* As2Te2Se (space group R-3m, No. 166): HSE06 calculated least direct gap 0.75 eV, calculated band gap with spin-orbit coupling 0.50 eV [experiment: As2Te2Se (amorphous): optical gap 0.83 eV (298 K, photon energy where absorption coefficient is about 8 cm-1, optical transmission)]
* hexagonal rubidium magnesium fluoride (space group P63/mmc, No. 194): r²SCAN shear modulus 40 GPa, Young's modulus 99 GPa
* FeRh5Ga4 (space group R-3m, No. 166): r²SCAN volume 13.5 Å³ per atom
* GaAlTeO6 (space group P42nm, No. 102): r2SCAN+rVV10 density-of-states mass of the electrons 0.35 mₑ, density-of-states mass of the holes 1.40 mₑ, electrons' least distance to the next band, among the states near their edge 1.37 eV, electron mass in the lightest direction 0.33 mₑ, electron mass in the heaviest direction 0.38 mₑ, distance from the electrons' edge to the other spin's 0.00 eV
* clinopyroxene CaCoGe2O6: r²SCAN shear modulus 50 GPa, Young's modulus 131 GPa
* stannite Cu2CdGeTe4: HSE06 calculated least direct gap 0.74 eV, calculated band gap with spin-orbit coupling 0.46 eV
* Tl2Pt2O7 (space group Fd-3m): r²SCAN density 11.44 g/cm³, energy above competing phases -155 meV/atom, cohesive energy 4.07 eV/atom
* Ba6IrO2 (space group C2/m, No. 12): r²SCAN density 5.21 g/cm³, energy above competing phases 81 meV/atom, cohesive energy 4.04 eV/atom, states at Fermi level 0.62 per eV per atom